Computed values

PBE0 predicts that a defect pair of a Ge-on-Zr substitution and a C-on-O substitution in monoclinic zirconia (remark: the host may rearrange around C_O(+4)) has a pair binding energy (positive if bound) for C_{O}⁴⁺ + Ge_{Zr}⁰ → (C_{O}–Ge_{Zr})⁴⁺ of 2.40 eV.